First-principles data

Within HSE, H interstitial defect in amorphous InGaZnO₄, cooling rate = 270 K/ps (N = 168 atoms, sample 6, EF − E_CBM = 0, with respect to ½H₂) (remark: a learned potential made the glass; not checked against measurements) is found to have a formation energy at the most stable site (charge +1) of -1.21 eV and a formation energy at the most stable site (charge -1, counting only the hydride at -1) of 0.73 eV.